Computed values

Task: estimate the MACE-MPA-0 (machine-learned potential) result for Ni2Sn [P63/mmc].
Answer: volume 14 Å³/atom

Task: estimate the HISS result for a neutral C vacancy (site 1 of 2) in MoCrC2 [P-3m1] (32-atom cell).
Answer: DOS within ~0.4 eV of E_F 0.338 states/eV per atom

Q: What does r2SCAN give for the (100) surface of MgCdZn3Te5 [Imm2] (6.6 Å film)?
A: The electron affinity is 3.5 eV.

Task: estimate the HSE06 result for silicon at the antimony position (4-fold site) in orthorhombic Sr2Ag4BiSb3 [C222] (1/9 substitution).
Answer: DOS within ~0.4 eV of E_F 0.225 states/eV per atom

Q: What does r²SCAN+rVV10 give for a neutral vacancy on the tungsten sublattice (site 2 of 3) in trigonal NbW3Se7Te [P3m1] (pure-element reservoirs, 48-atom supercell)?
A: The formation energy is 3.2 eV.

Q: What does PBEsol give for a (10-10)-oriented slab of La2PdAl6 (thickness ≈ 10 Å, indices referred to the ordered cell)?
A: The lattice parameter a is 5.741 Å, the b-axis length is 6.046 Å, the mean nearest-neighbour (NN) spacing is 2.677 Å and the geometric thickness (center to center of the outermost atoms) is 8.803 Å.

Q: What does HSE06 give for triclinic Cd8S4SeTe3 [P1]?
A: The theoretical largest gap near E_F is 1.057 eV and the theoretical gap between the highest occupied and lowest unoccupied levels is 1.057 eV.

Q: What does MACE-MPA-0 (machine-learned potential) give for molybdenum at the vanadium position in L10 VIr [P4/mmm] (1/16 substitution)?
A: The substitution energy is 0.5 eV.

Task: estimate the r²SCAN+D3(BJ) result for iodine at the selenium position (site 2 of 7) in monoclinic V2Pt2SSe7 [Pm] (1/14 substitution).
Answer: substitution energy -0.1 eV

Q: What does r²SCAN+rVV10 give for tetragonal Na4CdHgSn2Se8 [P-42m] (remark: doubtful: it includes the strain energy of another functional's geometry)?
A: The excess enthalpy over a mechanical mixture of I-42m Na2HgSnSe4 and I-42m Na2CdSnSe4 is 0.124 meV per atom.

Task: estimate the r2SCAN result for Y5AgCu2 [I4/mcm].
Answer: DOS within ~0.4 eV of E_F 1.106 states/eV per atom

Task: estimate the r2SCAN result for bismuth at the germanium position in orthorhombic Ag2GeS3 [Cmc21] (1/6 substitution).
Answer: substitution energy 1.1 eV

Q: What does vdW-DF-cx give for Ti3Cu2O [P4132]?
A: The DOS within ~0.4 eV of E_F is 0.938 states/eV per atom.

Q: What does r2SCAN give for Pt substituting for Au (site 2 of 2) in Au3O4 [P21/c] (1 in 12)?
A: The DOS within ~0.4 eV of E_F is 0.336 states/eV per atom.

Task: estimate the TASK result for a neutral vacancy on the bromine sublattice in monoclinic AlBrI2 [Cm] (36-atom host supercell).
Answer: net spin magnetisation per cell 0.991 μB and maximum atom-resolved spin moment 0.264 μB

Task: estimate the PBEsol result for aluminum at the germanium position (site 2 of 3) in monoclinic scandium digermanide [C2/c] (1/32 substitution).
Answer: substitution energy 0.2 eV

Task: estimate the r2SCAN result for the tetragonal V2Co2Zn(101) surface [P4/mbm] (d_slab = 9.9 Å) (remark: doubtful: the cells may be in different spin or electronic states, so their differences needn't come from the stated change).
Answer: E_surf 2.7 J/m2

Q: What does PBEsol give for a neutral vacancy on the phosphorus sublattice (site 2 of 3) in tetragonal ordered In0.2Al0.8P [I-4m2] (50-atom host supercell)?
A: The net spin magnetisation per cell is 1 μB and the maximum atom-resolved spin moment is 0.058 μB.

Q: What does HSE06 give for a neutral vacancy on the titanium sublattice (next to 8 Ru) in monoclinic Ti5Ru8Al3 [P2/m] (32-atom host supercell)?
A: The DOS within ~0.4 eV of E_F is 0.440 states/eV per atom.

Task: estimate the HSE06 result for Ta2RuCN2 [Pm].
Answer: theoretical VBM–CBM gap 0.0 eV

Q: What does r²SCAN-L give for platinum at the silver position (next to 2 Ag, 4 Al and 6 Zn) in monoclinic Ag3Zn4Al2 [C2/m] (1/12 substitution)?
A: The DOS within ~0.4 eV of E_F is 0.285 states/eV per atom.

Task: estimate the HSE06 result for niobium at the tungsten position (site 1 of 2) in orthorhombic W2MoVTe8 [Pmm2] (1/4 substitution).
Answer: net spin magnetisation per cell 2.99 μB and maximum atom-resolved spin moment 1.780 μB

Q: What does r²SCAN+SOC give for magnesium at the titanium position in Ti2AlC MAX phase [P63/mmc] (1/16 substitution) (remark: doubtful: it includes the strain energy of another functional's geometry)?
A: The substitution energy is 2.5 eV.

Task: estimate the PBEsol result for the tetragonal BaLaFeO4(100) surface [I4mm] (d_slab = 9.4 Å).
Answer: magnetic moment 0.6 μB per atom

Q: What does HSE06 give for cobalt at the germanium position in post-perovskite magnesium metagermanate (1/6 substitution)?
A: The substitution energy is 2.3 eV.

Task: estimate the GAM result for the hexagonal CrRh2(10-10) surface [P63/mmc] (d_slab = 4.6 Å) (remark: doubtful).
Answer: magnetic moment 0.2 μB per atom

Q: What does PBEsol give for the tetragonal AgIn8(100) surface [I4/mmm] (d_slab = 19.6 Å)?
A: The E_surf is 0.5 J/m2.

Task: estimate the HSE06 result for the orthorhombic RaSrCdSb2(110) surface [Cmc21] (d_slab = 9.4 Å).
Answer: E_surf 0.7 J/m2

Q: What does HSE06 give for iridium at the cobalt position in tetragonal TiCoNiZn [I-4m2] (1/8 substitution)?
A: The substitution energy is -1.5 eV.

Q: What does r²SCAN+rVV10 give for cobalt at the gallium position in a sheet of InGaSTe (1/9 substitution) (remark: doubtful: the moment doesn't fit the electron count, so bands are partly filled on this k-mesh)?
A: The net spin magnetisation per cell is 3 μB and the maximum atom-resolved spin moment is 2.388 μB.

Task: estimate the r2SCAN result for Y substituting for La in LaIr2Zn2B [P4/mmm] (1 in 4).
Answer: lattice parameter a 4.136 Å, unit-cell edge length c 5.687 Å, mean distance between the dopant and its 18 nearest neighbours 3.275 Å and change in cell volume per atom -1.329 %

Task: estimate the HSE06 result for the tetragonal MgAg2Cu(100) surface [I4/mmm] (d_slab = 10.0 Å).
Answer: DOS within ~0.2 eV of E_F 0.292 states/eV per atom